rhombohedral Na₃Tl₃SnCl₈ [No. 166] by r²SCAN+rVV10 => electron mass (in the ab plane) 0.57 m_e, electron mass (along c) 0.69 m_e
orthorhombic HfCu₅Al₇ [No. 44] by r2SCAN => states at Fermi level with spin-orbit coupling 0.22 per eV per atom, cohesive energy with spin-orbit coupling 4.20 eV/atom